{"compound": "β-AgAlO₂", "system": "at p = 8 GPa", "method": "PBE+D3(BJ)", "enthalpy difference with respect to the I4mm structure [meV/atom]": -734.3}